{"compound": "excess boron atom in a-Ti35Si22N43", "system": "in one cell, at the most stable site, with nearby atoms N 1.48, Si 2.05, Si 2.14, Ti 2.26, Ti 2.33, Ti 2.52, Ti 2.88 Å away", "method": "DFT-r2SCAN", "remark": "a learned potential made the glass", "vibrational frequency of B in the fixed host (lowest of three modes) [cm⁻¹]": 420, "vibrational frequency of B in the fixed host (middle of three modes) [cm⁻¹]": 519, "vibrational frequency of B in the fixed host (highest of three modes) [cm⁻¹]": 813}
{"compound": "transition state for B penetration into the Mo(111) surface", "system": "1.9 B atoms/nm², between its most stable site on the surface and that up to 2.15 Å deep", "method": "rev-vdW-DF2", "remark": "a whole plane shifted sideways, so it may depend on the slab's size", "vibrational frequency of B in the fixed host (lower of two modes across the path) [cm⁻¹]": 640, "vibrational frequency of B in the fixed host (higher of two modes across the path) [cm⁻¹]": 748}
{"compound": "interstitial B in the subsurface region of the Mo/Si-terminated tetragonal MoSi2(110) surface", "system": "1.9 B atoms/nm², most stable site 2.15 to 4.3 Å deep", "method": "rev-vdW-DF2", "vibrational frequency of B in the fixed host (lowest of three modes) [cm⁻¹]": 460, "vibrational frequency of B in the fixed host (middle of three modes) [cm⁻¹]": 659, "vibrational frequency of B in the fixed host (highest of three modes) [cm⁻¹]": 680}
{"compound": "atomic B adsorbate on the NiSi (010) facet terminated by both Ni and Si", "system": "axes b < a < c, 1.7 B atoms/nm², most stable site", "method": "rev-vdW-DF2", "vibrational frequency of B in the fixed host (lowest of three modes) [cm⁻¹]": 323, "vibrational frequency of B in the fixed host (middle of three modes) [cm⁻¹]": 384, "vibrational frequency of B in the fixed host (highest of three modes) [cm⁻¹]": 770}